First-principles data

Calculations on Mo4GaGe (space group No. 123) with rSCAN yield a N(E) within ~0.2 eV of E_F of 0.679 states/eV per atom.